PtGaSi(1 0 1) in P4/nmm, 10.1 Å thin film; DFT (r2SCAN); mean distance to the nearest neighbour: 2.478 Å; distance between the film's outermost nuclei: 8.345 Å; shortest distance between two atoms: 2.418 Å
Zr2Sn2S7Se in Pm, neutral S vacancy (site 5 of 5), 24-atom cell, from the pure elements; r2SCAN+rVV10 (remark: doubtful: it includes the strain energy of another functional's geometry); formation energy: 1.72 eV
SrAu10Zn2 in P-1, neutral Zn-on-Au antisite (14-fold site), 26-atom supercell; DFT (r2SCAN); mean outward shift of the defect site's first shell of neighbours: -0.022 Å; largest shift of a host atom: 0.351 Å
Pb8Se5Te3 in R-3m, neutral Te-on-Pb antisite (site 3 of 4), 48-atom cell; HSEsol+SOC (remark: doubtful: the k-points may have missed a band edge, or a crossing of bands); calculated widest gap near the Fermi level: 0.314 eV; calculated gap between filled and empty levels: 0.314 eV
GeSi2 in P-4m2, neutral missing Si atom (site 3 of 5), 48-atom supercell; DFT (r2SCAN); calculated gap between filled and empty levels: 0.000 eV
La2Si2O7 in P1, P substitutional on O (site 1 of 14), 1-in-28 replacement; hybrid DFT (HSE06); calculated widest gap near the Fermi level: 2.120 eV; calculated gap between filled and empty levels: 1.903 eV; net spin moment of the cell: 1 μB; largest spin moment on one atom: 0.384 μB
Pb6SnSe7 in C2/m, neutral Pb-on-Se antisite (site 2 of 4), 42-atom supercell, elemental reference states; PET-OMAD-S (machine-learned potential); formation energy: 2.24 eV
cubic SrFeO3, B substitutional on O, 1-in-24 replacement; DFT (r2SCAN) (remark: doubtful); substitution energy: -0.68 eV
Y6PSe3S2(0 1 0) in C2/m, 17.7 Å thin film; r2SCAN+rVV10; density of states within about 0.2 eV of the Fermi level: 0.431 states/eV per atom
Ba3In2Sn3 in Cmcm; PET-MAD-S 1.6 (machine-learned potential); bulk modulus: 31 GPa
YIrGa(0 0 1) in Pnma, 15.4 Å thin film; r2SCAN+SOC; work function: 2.92 eV
HfTaS2Se2 in Cm, sheet, 1 layer; rVV10; density of states within about 0.2 eV of the Fermi level: 0.405 states/eV per atom